DFT results

Task: estimate the ωB97X-D3(BJ) result for gaseous Zn(allyl)2⁻ (doublet, anion of: bis(allyl)zinc).
Answer: Zn Hirshfeld charge 0.03 e, Hirshfeld charge on each allyl ligand -0.51 e, Hirshfeld ρs(Zn) 0.70 and Hirshfeld spin population on each allyl ligand 0.15